compound & symmetry & case & functional & remark & result \\
\hline
cubic Na$_{2}$O (sodium oxide) & Fm$\bar{3}$m, no. 225 & - & DD-r2SCANH & - & calculated band gap E$_{g}$ 5.35 eV \\
cubic Al1 Fe1 Ir1 Ti1 & F$\bar{4}$3m, no. 216 & - & r2SCAN & - & formation energy per atom -0.79 eV per atom \\
chalcopyrite LiInS2 & I-42d & - & r2SCAN with the gap of HSE06, with independent particles & - & highest principal refractive index n$_{max}$ (λ → ∞) 2.17; oscillator energy in the single-oscillator model of refractive index dispersion 6.6 eV \\
Cr3Al2Ge4 & Pmmn & (311) surface & r2SCAN & - & E$_{surf}$ 1.19 J m⁻² \\
VOF & I4/m & temperature: 300 & Boltzmann equation in the hybrid HSE06 & without scattering by spins, k-mesh untested & direction-averaged lattice thermal conductivity κ$_{lat}$ at 300 K from the HSE06 phonon BTE 13.18 W/(m K); min. principal κ$_{L}$ (300 K, BTE, HSE06) 7.25 W/(m K); ratio of maximum to minimum directional lattice thermal conductivity at 300 K from the Boltzmann transport equation with HSE06 3.46 \\
trigonal As1 Ge1 In1 S1 & P3m1, no. 156 & - & r2SCAN+rVV10 & - & mass density 4.84 g/cm³; crystal binding energy relative to isolated atoms 3.56 eV per atom \\
orthorhombic Cd1 In1 O4 Sc1 & Pnma, no. 62 & - & r2SCAN & - & B$_{0}$ 166 GPa \\
rhombohedral C1 Te1 Y2 & R$\bar{3}$m, no. 166 & - & r2SCAN+rVV10 & - & mass density 5.94 g/cm³; E$_{compound}$ − E$_{competing}$ phases 6 meV atom⁻¹; crystal binding energy relative to isolated atoms 5.84 eV per atom; N(E$_{F}$) 0.08 per eV per atom \\
Mg2Sc4Zr3N9 & Immm & - & r2SCAN & - & total magnetic moment per atom 0.00 Bohr magnetons per atom \\
tetragonal Ba12 Hf6 O36 Ti1 Zr5 & P4/mmm, no. 123 & - & r2SCAN & - & modulus of rigidity (G) 106 GPa; Young's modulus of elasticity 263 GPa \\
monoclinic Ba1 Sc3 Te6 & C2/m, no. 12 & (001) surface plane & r2SCAN & - & electron work function 3.16 eV \\
cubic Au3 Nb1 Te4 & P$\bar{4}$3m, no. 215 & - & r2SCAN+rVV10 & - & B$_{0}$ 34 GPa \\
orthorhombic H4 Li1 Pd3 & Pbam, no. 55 & - & r2SCAN with the coupling to phonons & - & r2SCAN Sommerfeld coefficient 5.87 mJ/(mol K²) \\
triclinic B4 Cu1 Li6 O10 & P$\bar{1}$, no. 2 & - & r2SCAN+U & the magnetic order is undecided & highest magnetic moment on any atom 0.71 Bohr magnetons; μ_0M_s 0.06 T; lowest energy among non-FM spin configurations, referenced to FM 0.0 meV per magnetic atom \\
HoScGa & Pnma & (210) surface & r2SCAN & - & E$_{surf}$ 1.21 J m⁻² \\
trigonal Rh3 Si1 Zn2 & P$\bar{3}$m1, no. 164 & - & r2SCAN & - & atomic volume 12.9 Å³ per atom \\
rhombohedral Mo6 W1 & R$\bar{3}$m, no. 166 & (02$\bar{2}$1) surface plane & r2SCAN+D4 & - & E$_{surf}$ 3.60 J m⁻² \\
tetragonal ordered MgBe$_{4}$Se$_{3.5}$S$_{1.5}$ & P$\bar{4}$m2, no. 115 & (101) surface plane & r2SCAN+rVV10 & - & E$_{surf}$ 0.84 J m⁻² \\
K2Cu3O2Cl & R-3m & - & r2SCAN+rVV10 & - & mass density 3.87 g/cm³; E$_{compound}$ − E$_{competing}$ phases 68 meV atom⁻¹; crystal binding energy relative to isolated atoms 3.78 eV per atom \\
hexagonal Nd1 Rh1 Se1 & P6$_{3}$/mmc, no. 194 & - & r2SCAN & - & mass density 8.66 g/cm³; E$_{compound}$ − E$_{competing}$ phases 163 meV atom⁻¹; N(E$_{F}$) 0.30 per eV per atom \\
triclinic Cd1 Ga2 In7 N9 O1 & P1, no. 1 & - & r2SCAN & - & mass density 6.76 g/cm³; E$_{compound}$ − E$_{competing}$ phases 60 meV atom⁻¹; crystal binding energy relative to isolated atoms 3.76 eV per atom \\
orthorhombic Cu1 O4 Pd3 & Pmna, no. 53 & temperature: 300 & Boltzmann equation in r2SCAN+U & - & mean fractional linewidth ⟨Γ/ω⟩ at T = 300 K from the r2SCAN+U phonon Boltzmann equation 0.43 %; relative contribution of phonon coherences to the lattice thermal conductivity at 300 K (BTE, r2SCAN+U) 0.59 % \\
Gd2ReMnB4 & P21/m & (101) surface & r2SCAN & - & E$_{surf}$ 1.45 J m⁻² \\
rhombohedral Cs1 Ho2 Te3 & R3m, no. 160 & - & r2SCAN & - & transport spin polarisation P$_{t}$ (negative for minority spin) 0.00 %; minimum plasma frequency over all directions 0.28 eV; ω$_{p}$ (maximum over directions) 3.35 eV; ρ$_{0λ}$ 40.4 10⁻¹⁶ Ω m²; product of bulk resistivity and mean free path along the most favourable axis 27.1 10⁻¹⁶ Ω m²; root-mean-square Fermi speed ⟨v_F²⟩^(1/2) 6.07 10⁵ m/s \\